When the reaction Si-O + H2 → Si-H + H-O of one molecule with one Si-O bond in amorphous SiO2 of low density (at one 1.61 Å bond picked as typical, with the attacked Si bonded to 4 O, and the leaving O to 2 Si at an angle of 146° to the bond) is calculated with rev-vdW-DF2 on r²SCAN+rVV10 geometries (remark: barely checked against measurements; the glass is a bond-switching model; probably about 0.2 eV too low, to judge by coupled cluster on molecules; the attacked bond doesn't fully break), the E(TS) − E(free molecule) − E(empty glass) is 2.52 eV and the activation energy relative to the molecule's lowest-energy state next to the bond is 2.61 eV.